* MgMo₉Zn₇Al₁₈Ge (100) surface (space group P1): the study of adsorption in HSE06+D4 (starting from r2SCAN's structures) HSE06+D4 adsorption energy of nitrogen -1.53 eV